Task: estimate the rev-vdW-DF2 result for the surface reaction MoO2(NH2)(ads) → MoO(NH2)(ads) + O(ads) on the Mo/N-terminated (001) plane of β-Mo2N (remark: this method missed its lab check).
Answer: activation energy from the adsorbed reactant 1.00 eV

Task: estimate the r2SCAN+rVV10//rev-vdW-DF2 result for the reaction Ta(N(CH3)2)3(NH)* → Ta(HN(CH3)2)(N(CH3)2)2N* on N-terminated ε-TaN(10-11) (remark: the same calculation in rev-vdW-DF2 missed its lab check).
Answer: activation energy from the adsorbed reactant 1.39 eV

Q: What does optB88-vdW//rev-vdW-DF2 give for the reaction C2* → 2 C* on Si-terminated MnP-type RhSi(011) (axes b < a < c) (remark: the same calculation in rev-vdW-DF2 missed its lab check; the surface itself rearranges)?
A: The activation energy from the adsorbed reactant is 2.59 eV.

Q: What does optB88-vdW//rev-vdW-DF2 give for Al(CH3)Br* → Al(CH3)* + Br* on Mo(110) (remark: the same calculation in rev-vdW-DF2 missed its lab check; a bond is so stretched that an adsorbate may be little more than its pieces; the top lies below the separated reactants or products)?
A: The activation energy from the adsorbed reactant is -0.01 eV.